Formula	Space group	System	Functional	Result
ZrNbSe₄	I4̄m2, #119	uniaxially strained by -1.5% along [001], zero transverse strain	DFT-LDA	near-Fermi-level density of states (DOS, window half-width ≈ 0.2 eV) 0.365 states/eV per atom; total energy per atom referenced to zero strain 1.340 meV atom⁻¹; tension-positive uniaxial stress -1.232 GPa
WVRu6	P-6m2	-	r2SCAN meta-GGA	near-Fermi-level density of states (DOS, window half-width ≈ 0.2 eV) 1.252 states/eV per atom
LiO8	C2/m	-	r2SCAN+D3(BJ)	near-Fermi-level density of states (DOS, window half-width ≈ 0.2 eV) 0.310 states/eV per atom
Ta₂Si	I4/mcm, #140	(001)-plane biaxial strain: -3%	DFT (PBEsol)	near-Fermi-level density of states (DOS, window half-width ≈ 0.2 eV) 0.446 states/eV per atom; total energy per atom referenced to zero strain 32.81 meV atom⁻¹; avg. in-plane stress (+ = tension) -11.73 GPa
VW	P2₁/m, #11	-	r2SCAN meta-GGA	near-Fermi-level density of states (DOS, window half-width ≈ 0.2 eV) 0.891 states/eV per atom; average Fermi velocity 4.353 10⁵ m/s; direction-averaged Drude plasma frequency 6.851 eV; orientationally averaged ρλ figure of merit 6.398 10⁻¹⁶ Ω m²; energy relative to the Cmmm phase -3.08 meV atom⁻¹
Sr2Cu2InSi	P4mm	on the lattice of Sr2Ir2InSi	HSE06 hybrid DFT	near-Fermi-level density of states (DOS, window half-width ≈ 0.2 eV) 0.406 states/eV per atom
PtIrSi	P4/nmm	-	vdW-DF-cx	near-Fermi-level density of states (DOS, window half-width ≈ 0.2 eV) 0.474 states/eV per atom
TiIrRuAl₆	P4mm, #99	-	MS-PBEl	near-Fermi-level density of states (DOS, window half-width ≈ 0.2 eV) 0.432 states/eV per atom